- monoclinic Ba$_{2}$BiTaO$_{6}$: r²SCAN ε$_{elec}$ from r2SCAN 5.14
- PbBi12O20 in I23: r²SCAN ε$_{elec}$ from r2SCAN 5.88
- Cd$_{2}$ZnTe$_{3}$ (cadmium zinc telluride) in Imm2: r²SCAN ε$_{elec}$ from r2SCAN 7.64
- BaZnTe₂O₇ in Ama2, no. 40: r²SCAN ε$_{elec}$ from r2SCAN 3.98
- rubidium tetraperoxoniobate in I$\bar{4}$2m: r²SCAN ε$_{elec}$ from r2SCAN 2.67
- aluminium antimonate in Cmmm: r²SCAN ε$_{elec}$ from r2SCAN 3.64
- barium cerium oxide in Imma: r²SCAN ε$_{elec}$ from r2SCAN 4.92
- ScCuAsI in P-3m1: r²SCAN ε$_{elec}$ from r2SCAN 9.84